Calculations on a 2D sheet of WSSe in Pmma (thickness of 2 layers) with HSE06+D3(BJ) yield a mean electron effective mass of 0.39 m_e.

With PBEsol+D3(BJ), we obtain for GaAlTe5 in I-4 a mean electron effective mass of 0.18 m_e.

Calculations on K4NaLiB2P4 in Cm with SOGGA yield a mean electron effective mass of 0.88 m_e.

With LDA, we obtain for half-Heusler TiRhSb in F-43m a mean electron effective mass of 0.62 m_e.

Calculations on Sn2OFBr in Cmme with HISS yield a mean electron effective mass of 0.34 m_e.

With PBEsol, we obtain for In3HgZn2P3S3 in Cm a mean electron effective mass of 0.08 m_e.

Calculations on MgZn2V2O8 in C2/m with PBEsol (remark: doubtful) yield a mean electron effective mass of 4.97 m_e.

With rev-vdW-DF2, we obtain for W2SeTe3 in P21/m (remark: doubtful) a mean electron effective mass of 0.47 m_e.

Calculations on GaNiTlF6 in P312 with r2SCAN yield a mean electron effective mass of 3.91 m_e.

With N12-SX, we obtain for Cd2STe in I-42d a mean electron effective mass of 0.13 m_e.

Calculations on Sr6AsPSb2 in Pmm2 with HLE17 yield a mean electron effective mass of 0.62 m_e.

Calculations on CaBaLi2P2 in P-3m1 with SCAN+rVV10 yield a mean electron effective mass of 0.49 m_e.

With TM, we obtain for Sn3GeSe4S4 in P1 a mean electron effective mass of 0.28 m_e.

With r2SCAN, we obtain for Ti2ZrHf3S4Se8 in P1 (remark: doubtful: the cell may not be fully relaxed) a mean electron effective mass of 0.59 m_e.

Calculations on WLiNaO4 in R3 with PBEsol (remark: doubtful: the cell isn't fully relaxed) yield a mean electron effective mass of 0.73 m_e.

With PBEsol, we obtain for Al3In2Sc2N7 in Cm a mean electron effective mass of 0.86 m_e.